DFT results

1. the gas-phase dissociation MoO2Cl(NEtMe) → MoOCl(NEtMe) + O: PBE0-D3(BJ)//ωB97X-D3(BJ) (remark: not checked against measurements; a ground state's spin is unsure) BDE at 0 K 6.33 eV